Calculated properties

1. zinc-blende InAs (space group F-43m), at 3 GPa: PET-OMAD-S (machine-learned potential) longitudinal wave speed cL in a polycrystal 4.141 km/s, shear sound speed (polycrystalline) 2.066 km/s, elastic Debye temperature θD 230.3 K; vs lab value: InAs (F-43m) at ambient pressure: longitudinal speed of sound 4.28 km/s, transverse speed of sound 2.35 km/s, Debye temperature 262 K
2. RuTe2 (space group Pa-3): PET-OMAD-S (machine-learned potential) longitudinal wave speed cL in a polycrystal 4.754 km/s, shear sound speed (polycrystalline) 2.780 km/s, elastic Debye temperature θD 328.5 K
3. Ca4TeS3 (space group No. 221): SCAN longitudinal wave speed cL in a polycrystal 5.835 km/s, shear sound speed (polycrystalline) 3.589 km/s, elastic Debye temperature θD 401.0 K
4. B1 barium selenide, -1% biaxial strain in the (001) plane: PBEsol longitudinal wave speed cL in a polycrystal 3.801 km/s, shear sound speed (polycrystalline) 2.127 km/s, elastic Debye temperature θD 216.2 K